First-principles data

HfTi2SiC4 (space group P3m1), In substituting for Ti (site 1 of 2), 1 in 8 by r²SCAN => lattice parameter along the a axis 3.378 Å, unit-cell parameter c 10.71 Å, avg. dopant–NN distance (4 neighbors) 2.213 Å, lattice volume change on a per-atom basis 1.540 %
ordered Mg0.25Cd0.5Hg0.25Se (space group I-42m), Ga_Mg center, 20% Ga doping by r²SCAN => lattice parameter along the a axis 6.106 Å, unit-cell parameter c 12.18 Å, avg. dopant–NN distance (4 neighbors) 2.461 Å, lattice volume change on a per-atom basis 0.178 %
TiGeO4 (space group P2_12_12) by r²SCAN => lattice parameter along the a axis 4.441 Å, cell parameter along the b axis 4.817 Å, unit-cell parameter c 5.426 Å
BaSbAs2 (space group C2/m), In_Sb center, on 1 of 8 sublattice sites by r²SCAN => lattice parameter along the a axis 10.49 Å, cell parameter along the b axis 8.071 Å, unit-cell parameter c 6.210 Å, avg. dopant–NN distance (3 neighbors) 2.733 Å, lattice volume change on a per-atom basis -0.083 %
Hf4ZrS10 (space group P-3m1), Nb substituting for Hf (site 1 of 2), 1 in 12 by r2SCAN+D3(BJ) => lattice parameter along the a axis 3.625 Å, unit-cell parameter c 29.33 Å, avg. dopant–NN distance (6 neighbors) 2.511 Å, lattice volume change on a per-atom basis -0.768 %
Y4Pd2Ag (space group R-3m), Co_Pd center, on 1 of 8 sublattice sites by r²SCAN => lattice parameter along the a axis 4.977 Å, unit-cell parameter c 23.80 Å, avg. dopant–NN distance (8 neighbors) 2.907 Å, lattice volume change on a per-atom basis -1.300 %
tetragonal SrHfO3 (space group I4/mcm) by r²SCAN => lattice parameter along the a axis 5.733 Å, unit-cell parameter c 8.267 Å
Y6Sb2AsTe3 (space group P-1) by r²SCAN => lattice parameter along the a axis 4.313 Å, cell parameter along the b axis 8.713 Å, unit-cell parameter c 9.723 Å